Computed values

HSE predicts that YScGe2O7 in C2 has a minimum first-shell distance around O of 1.742 Å and a longest O–neighbour distance in the first coordination sphere of 1.760 Å.
r²SCAN gives Li2AlIrO4 in P2/m a minimum first-shell distance around O of 1.883 Å and a longest O–neighbour distance in the first coordination sphere of 2.289 Å.
HSE predicts that Li5CuO4 in C2/m has a minimum first-shell distance around O of 1.840 Å and a longest O–neighbour distance in the first coordination sphere of 1.971 Å.
r²SCAN gives V3GaO8 in Cm a minimum first-shell distance around O of 1.648 Å and a longest O–neighbour distance in the first coordination sphere of 2.217 Å.
r2SCAN+D3(BJ) gives sulfuric anhydride in P21/c a minimum first-shell distance around O of 1.407 Å and a longest O–neighbour distance in the first coordination sphere of 1.630 Å.